First-principles data

Compound	Space group	System	Theory	Remark	Result
Al₄CdSb₄S(11-20) surface	R3m	terminated by Al4CdSb4S over Al4CdSb4S	r2SCAN+rVV10	-	tensile surface stress τ averaged over in-plane directions 0.4 N/m
Ta₄Ag₂O₁₁	R-3c	-	r2SCAN	-	heat of formation -2.6 eV/atom
DyOF	R-3m	F vacancy	r2SCAN with HSE06 band edges	further charges may be stable; 4f levels left out	(+/0) charge transition level above the VBM 5.10 eV; (+/0) charge transition level below the CBM 1.56 eV; (0/-) charge transition level above the VBM 5.66 eV; (0/-) charge transition level below the CBM 1.00 eV
ZnGaInO₄	P2/m	Mg_Zn-v_Zn associate, alloy with ordered site occupancy	HSE06	shallow levels aren't counted	lower limit of the stable charge-state range -2 e